{"compound": "CsDyMg₂S₄", "space_group": "#166", "method": "r²SCAN+rVV10", "mass per unit volume [g/cm3]": 4.17, "energy above the lowest-energy combination of other phases [meV atom⁻¹]": 107}
{"compound": "GaSnSr", "space_group": "#187", "method": "DFT (r2SCAN)", "G [GPa]": 30, "Young's modulus of elasticity [GPa]": 73}
{"compound": "A15 AuNb₃(110) surface", "method": "DFT (r2SCAN)", "specific surface energy [J m⁻²]": 2.52}
{"compound": "O₃SbTl", "space_group": "#162", "method": "r²SCAN+rVV10", "theoretical E_g [eV]": 2.87}
{"compound": "LiThNF2", "space_group": "I41/amd", "method": "hybrid DFT (HSE06)", "theoretical lowest direct bandgap [eV]": 3.91}
{"compound": "ClSbTe", "space_group": "#156", "method": "r²SCAN+rVV10", "theoretical lowest direct bandgap [eV]": 1.20}
{"compound": "antifluorite ORb₂", "method": "r²SCAN+rVV10", "bulk modulus B_0 [GPa]": 30}
{"compound": "H₄Ni₂Th", "space_group": "#191", "method": "DFT (r2SCAN)", "E_form [eV atom⁻¹]": -0.22}
{"compound": "ClInLa₂Se₄", "space_group": "#12", "method": "r²SCAN+rVV10", "mass per unit volume [g/cm3]": 5.97, "energy above the lowest-energy combination of other phases [meV atom⁻¹]": 44, "cohesive energy (E_coh) [eV atom⁻¹]": 4.78}
{"compound": "Ca₂MgO₆Os", "space_group": "#14", "method": "DFT (r2SCAN)", "E_form [eV atom⁻¹]": -2.46}
{"compound": "F₂Ni₉O₈", "space_group": "#12", "method": "r²SCAN+U", "largest local moment [μB]": 1.67, "magnetisation μ_0M [T]": 0.13}
{"compound": "CoFe₂N₄Re", "space_group": "#121", "method": "DFT (r2SCAN)", "mass per unit volume [g/cm3]": 7.41, "energy above the lowest-energy combination of other phases [meV atom⁻¹]": 74, "cohesive energy (E_coh) [eV atom⁻¹]": 5.13, "total density of states (TDOS) at E_F [per eV per atom]": 0.25}